Calculations on subsurface H_i in Rh(111) (least strongly bound atom of the H adlayer (14.2 nm⁻², 8 per cell), lowest-energy site at a depth of 2.15 to 4.3 Å, other adatoms remaining on the surface) with rev-vdW-DF2 yield a frozen-host frequency of the lowest-lying of the three vibrational modes of the hydrogen atom of 595 1/cm, a vibrational wavenumber of H in the frozen host (intermediate mode of three) of 598 1/cm and a frozen-host frequency of the hardest of the three vibrational modes of the hydrogen atom of 646 1/cm.